DFT results

Within HSE06, the Ca–H complex (Ca(Zr)–H(i)) in monoclinic zirconium oxide (charge 0, spin 1/2, about C1 symmetry, nucleus: Zr with 7 O at 2.05 to 2.32 Å, 2.14 Å from the atom with the most spin) (remark: this charge is never the stable one; the isotropic part is numerically unsure by about 3 MHz; the isotropic part lacks core polarization) is found to have a ⁹¹Zr isotropic hyperfine coupling constant of 10.1 MHz.
Within HSE06, the C–La complex (C(O)–La(Hf)) in ordered Hf0.5Zr0.5O2 [#7] (polar orthorhombic phase, Hf and Zr in alternate (001) planes, charge 0, spin 1/2, on the O site with 2 Hf and 2 Zr at a mean 2.19 Å, about C1 symmetry, nucleus: Zr with 7 O at 2.00 to 2.58 Å and 1 C at 2.15 Å, 2.15 Å from the atom with the most spin) (remark: this charge is never the stable one; the isotropic part is numerically unsure by about 3 MHz; the isotropic part lacks core polarization) is found to have a ⁹¹Zr isotropic hyperfine coupling constant of 9.40 MHz.